Calculated properties

Formula, Space group, Case, Method, Remark, Result
K6ZnTe4, P63mc, -, DFT (LDA), doubtful: it includes the strain energy of another functional's geometry, E_form -0.95 eV/atom
ZnNi2Zr2Ge, "Amm2, #38", "uniaxially strained by +2% along [010], zero transverse strain", MACE-MPA-0 (machine-learned potential), -, ΔE vs. the undeformed cell 3.995 meV atom⁻¹; uniaxial normal stress (compression negative) 4.001 GPa
ScZr3, "Pm-3m, #221", "[110], [001] shear strain component = +3.38%", DFT-PBE, -, calculated energy band gap 0.00 eV
Pb2Mg3As2O2, I4/mmm, -, MACE-MPA-0 (machine-learned potential), -, G_Hill 31.06 GPa; polycrystalline Young's modulus (Hill) 79.40 GPa; elastic stiffness coefficient c11 110.2 GPa; elastic stiffness coefficient c12 62.61 GPa; elastic stiffness coefficient c13 36.21 GPa; elastic stiffness coefficient c33 71.32 GPa
1T-HfSe2, -, "under biaxial strain of +3% in the (0001) plane, other dimensions fixed", optB88-vdW, -, minimum optical phonon frequency ω_min at the Γ point (imaginary modes negative) 84.63 1/cm
MoVS4, P-6m2, +3% biaxial strain in the (0001) plane, PBE+D3(BJ), -, net magnetization 0.13 μB/atom
ordered HgSe0.5Te0.5, "P-4m2, #115", -, DFT-PBEsol, -, mass per unit volume 7.949 g/cc; mean nearest-neighbor separation 2.716 angstrom; lattice parameter a 4.484 angstrom; lattice parameter c 6.314 angstrom; average distance from the Hg site to its 4 nearest neighbors 2.743 angstrom
alpha-Ti, "P63/mmc, #194", under 16 GPa pressure, DFT-PBEsol, -, product of resistivity and electron mean free path in the ab plane 11.60 10⁻¹⁶ Ω m²; ρλ along the c-axis 8.330 10⁻¹⁶ Ω m²
Ni6Pd, "Immm, #71", "under biaxial strain of +1.6% in the (010) plane, other dimensions fixed", PET-OMat-S (machine-learned potential), -, ΔE vs. the undeformed cell 7.308 meV atom⁻¹; direction-averaged in-plane stress σip (positive for tension) 6.110 GPa
InSbSTe2, -, nanosheet, revPBE+D3(BJ), -, calculated min. direct gap 0.849 eV
PbZr2Sr3O9, "P4/mmm, #123", -, DFT-PBE, -, direction-averaged hole mass mh (harmonic mean) 1.378 m₀
Ti3SrCa2O9, "Cmmm, #65", under 4 GPa pressure, DFT-r2SCAN, -, lattice parameter a 5.449 angstrom; lattice parameter b 16.33 angstrom; lattice parameter c 3.851 angstrom; mass per unit volume 4.413 g/cc; mean nearest-neighbor separation 2.075 angstrom; average distance from the Ca site to its 12 nearest neighbors 2.715 angstrom
AlAg, "P-6m2, #187", under biaxial strain of +2% in the (0001) plane, DFT-PBEsol, -, calculated energy band gap 0.00 eV
ordered Ge0.25Si0.75, "R3m, #160", under biaxial strain of +1.5% in the (0001) plane, Tersoff (force field), -, ΔE vs. the undeformed cell 5.882 meV atom⁻¹; direction-averaged in-plane stress σip (positive for tension) 2.982 GPa
MoPBr, "P-6m2, #187", -, rVV10, -, volume 19.7 A^3/atom
LuYLa2O6, "P3m1, #156", "ε_[11-20] = +0.5%, uniaxial", DFT-PBE, -, calculated energy band gap 3.45 eV